First-principles data

## amorphous Ga-Zn oxide (Ga:Zn = 1:5), Zn atom (bonded to 3 O; to 4 O without the defect; 1.63 Å from the defect) at an O vacancy (charge 0; the missing O was bonded to 1 Ga and 3 Zn; nearest metals Zn at 1.5 Å, Zn at 1.6 Å, Zn at 1.6 Å, Ga at 2.6 Å and Zn at 3.2 Å)
r2SCAN results
remark: not checked against measurements; a learned potential made the glass; with the core hole its sign may differ
initial-state chemical shift of the Zn 1s binding energy from its mean in the defect-free film: 0.49 eV
initial-state chemical shift of the Zn 1s XPS binding energy from the same atom's defect-free value: 0.50 eV

## indium zinc oxide (amorphous, 1 In per 5 Zn), Zn atom (with a share of the trapped electrons; neighbours O at 1.91 and 1.99 Å; nearest metal Zn at 2.43 Å; 1.3 Å from the defect) at an O vacancy (charge 0; the missing O was bonded to 1 In and 3 Zn; nearest metals Zn at 1.3 Å, Zn at 1.5 Å, Zn at 2.1 Å, In at 2.6 Å and In at 3.4 Å)
r2SCAN results
remark: not checked against measurements; a learned potential made the glass; includes a lasting rearrangement of the glass; with the core hole its sign may differ
initial-state chemical shift of the Zn 1s binding energy from its mean in the defect-free film: 1.19 eV
initial-state chemical shift of the Zn 1s XPS binding energy from the same atom's defect-free value: 1.13 eV